Simulation summary

HgI2 [C2/m], on the lattice of CdI2 by MS0 -> computed band gap 1.20 eV [measured: unstrained HgI2 (alpha, tetragonal): band gap 2.13 eV]
Hf2Zr4RuSn2 [Amm2] by GGA-PBEsol -> DOS near EF (about ±0.2 eV) 1.040 states/eV per atom, isotropic shear modulus μ (Hill approximation) 49.98 GPa, E_VRH 131.8 GPa, isotropic Poisson ratio (VRH) 0.319, polycrystalline longitudinal sound velocity 4.488 km/s, vt (polycrystal) 2.314 km/s
TaNbAsSb [Cm] by r²SCAN -> computed band gap 0.00 eV
La2Au6Al [P-3m1] by MACE-MPA-0 (machine-learned potential) (remark: without LO-TO splitting) -> highest optical phonon frequency at Γ 241 cm^-1
Al5InP2As4 [P3m1], -1% uniaxial strain along [1-100] by PET-OMAD-S (machine-learned potential) -> V/N 22.7 Å³/atom
HgSnSeTe [P4/mmm] by PET-OMat-S (machine-learned potential) (remark: doubtful: it includes the strain energy of another functional's geometry) -> ΔHf -0.19 eV per atom
V4C2SnGe [P-6m2] by SCAN (remark: doubtful: the average over energy may be far from the value at the Fermi level itself, and can even change the other way) -> DOS near EF (about ±0.2 eV) 0.664 states/eV per atom
Co5Al6 [Immm], -0.8% uniaxial strain along [100] by HSE -> V/N 11.9 Å³/atom
Ni2GeS4 [Fd-3m], -3% biaxial strain in the (001) plane by r2SCAN+SOC -> computed band gap 0.00 eV
Rh3NiAl6 [Amm2], at 8 GPa by GGA-PBEsol -> computed band gap 0.00 eV
Ta2V3N5 [P-6m2] by GGA-PBEsol -> DOS near EF (about ±0.2 eV) 0.113 states/eV per atom
TiRuRhTl [F-43m] by PET-OMat-S (machine-learned potential) (remark: without LO-TO splitting) -> highest optical phonon frequency at Γ 182 cm^-1